When CH3 adsorbed on the clean Mo(110) surface (non-dissociative adsorption, θ = 0.89 nm⁻²) is calculated with vdW-DF2, the closest bonding distance of adsorbate C to surface Mo is 2.36 angstrom.